DFT results

detailed balance with unit sticking on optB88-vdW//rev-vdW-DF2 predicts that the SiH2Cl2 adsorbate on Mo(321) (remark: the same calculation in rev-vdW-DF2 missed its lab check on binding energies; some starts fell apart, so it may be short-lived) has a log10 of the desorption rate constant in s⁻¹ at 200 °C of 7.4, a log10 of the desorption rate constant in s⁻¹ at 300 °C of 8.8 and a log10 of the desorption rate constant in s⁻¹ at 400 °C of 9.8.